We ran r²SCAN on r²SCAN+rVV10 geometries on the adsorbed product of the step SiH2Cl* → SiH2* + Cl* (earlier: SiH2Cl2 dissociates at its bond to Cl) on clean (0001) surface of ruthenium (coverage 0.99 per nm²) (remark: two H had left the Si atom beforehand, which the equation doesn't show; the product may have lower forms) and found that its work function (WF) of the surface with the adsorbed species is 4.98 eV.